First-principles data

ordered Mg0.5Zn0.5Te (Pmc2_1), -1.2% isotropic strain within the (100) plane by DFT-PBEsol => volume per atom 30 A^3/atom
ordered Cs0.5Rb0.5AsF4 (C2) by DFT-HSE06 => calculated band gap 6.2 eV
ordered Sr0.5Ca1.5Rh3Mg (R3m) by DFT-PBEsol => Hill-averaged shear modulus G_H 32.43 GPa, Hill-averaged Young's modulus 87.57 GPa, maximum zone-centre phonon frequency ω_max of the modelled cell 346.8 1/cm, energy of mixing ΔE_mix (reference states: Ca2Rh3Mg and Sr2Rh3Mg, both in space group R-3m) 4.408 meV atom⁻¹, Poisson's ratio (Voigt–Reuss–Hill average) 0.350, longitudinal sound velocity v_l (polycrystalline) 4.638 km/s
TbRu2B2 (I4/mmm) by DFT-PBEsol (remark: without LO-TO splitting) => maximum zone-center phonon frequency (no LO-TO splitting) 565 1/cm